At the DD-r²SCAN level, a chlorine-on-carbon substitution next to a vanadium-on-silicon substitution in 4H-SiC (on the quasi-cubic site of C and the quasi-cubic site of Si, net spin 2 μB at charge +2 and 3 μB at charge +1) (remark: the spin is unsure; such barriers missed their lab check, and real ones can be far lower) shows an activation barrier for capture of a hole at charge +1, Marcus model of 1.36 eV.
At the HISS level, a nearest-neighbor S_Si–O_i pair in Si (net spin 0 μB at charge +2 and 1 μB at charge +1) (remark: other motions may carry the capture; the carrier moves to other atoms on the way, and a lower barrier may exist; such barriers missed their lab check, and real ones can be far lower) shows an Eb (Marcus), electron capture, q = +2 of 0.24 eV.
At the HISS level, Zn on Ti's site in rutile TiO2 in P42/mnm (net spin 0 μB at charge 0 and 1 μB at charge -1, in a metastable form at charge -1) (remark: one charge is never the lowest (negative U); the carrier changes its orbital on the way; depends on the cell's size; the host also self-traps holes; such barriers missed their lab check, and real ones can be far lower) shows an activation barrier for capture of a hole at charge -1, Marcus model of 1.28 eV.
According to r2SCAN, Y on C's site in C in Fd-3m (net spin 1 μB at charge 0 and 0 μB at charge -1) (remark: the carrier changes its orbital on the way; other motions may carry the capture; such barriers missed their lab check, and real ones can be far lower) has an activation barrier for capture of a hole at charge -1, Marcus model of 1.43 eV.
At the HISS level, N_i in HfZrO4 in Pc, No. 7 (net spin 0 μB at charge +5 and 1 μB at charge +4, in a metastable form at charge +5) (remark: a lower electronic state was found; one charge is never the lowest (negative U); an unsure charge correction; other motions may carry the capture; a lower structure may be missing; such barriers missed their lab check, and real ones can be far lower) shows an Eb (Marcus), electron capture, q = +5 of 2.48 eV.
At the DD-r²SCAN level, Ni_La in A-La2O3 (net spin 5 μB at charge +2 and 4 μB at charge +1) (remark: the same atoms are lower as another defect; the spin is unsure; one vibration describes it poorly; the host also self-traps holes; such barriers missed their lab check, and real ones can be far lower) shows an activation barrier for capture of a hole at charge +1, Marcus model of 0.00 eV.
At the HISS level, a nearest-neighbor Fe_Ga–N_i pair in GaN (net spin 4 μB at charge +2 and 3 μB at charge +1) (remark: may be a broken-symmetry spin state; other motions may carry the capture; such barriers missed their lab check, and real ones can be far lower) shows an Eb (Marcus), electron capture, q = +2 of 1.16 eV.
According to HSE06, a nearest-neighbor O_i–O_i pair in β-Si3N4 (net spin 0 μB at charge 0 and 1 μB at charge -1, in a metastable form at charge 0) (remark: such barriers missed their lab check, and real ones can be far lower) has an Eb (Marcus), electron capture, q = 0 of 1.91 eV and an activation barrier for capture of a hole at charge -1, Marcus model of 0.04 eV.
At the HISS level, P_Si in sinoite (Si2N2O) (net spin 0 μB at charge -1 and 1 μB at charge -2) (remark: it has rearranged away from the named sites; one charge is never the lowest (negative U); one vibration describes it poorly; the carrier changes its orbital on the way; from an extrapolated curve; such barriers missed their lab check, and real ones can be far lower) shows an Eb (Marcus), electron capture, q = -1 of 0.43 eV.
According to HSE06, Ni_Sn in rutile SnO2 (net spin 1 μB at charge +1 and 0 μB at charge 0) (remark: from an extrapolated curve; such barriers missed their lab check, and real ones can be far lower) has an Eb (Marcus), electron capture, q = +1 of 0.57 eV and an activation barrier for capture of a hole at charge 0, Marcus model of 0.10 eV.
According to r2SCAN, S on N's site next to a vacancy of Al in wurtzite AlN in P63mc (net spin 3 μB at charge +1 and 2 μB at charge 0) (remark: the spin is unsure; such barriers missed their lab check, and real ones can be far lower) has an activation barrier for capture of a hole at charge 0, Marcus model of 0.09 eV.
According to r2SCAN, Cd_Si in zinc-blende SiGe (an ordered alloy, net spin 1 μB at charge -1 and 0 μB at charge -2) (remark: less sure for a partly filled level; from an extrapolated curve; such barriers missed their lab check, and real ones can be far lower) has an Eb (Marcus), electron capture, q = -1 of 0.50 eV and an activation barrier for capture of a hole at charge -2, Marcus model of 0.77 eV.
According to HSE06, a nearest-neighbor Ga_As–V_As pair in GaAs (net spin 1 μB at charge -2 and 0 μB at charge -3, in a metastable form at charge -2) (remark: one charge is never the lowest (negative U); the same atoms are lower as another defect; the carrier moves to other atoms on the way, and a lower barrier may exist; such barriers missed their lab check, and real ones can be far lower) has an activation barrier for capture of a hole at charge -3, Marcus model of 0.81 eV.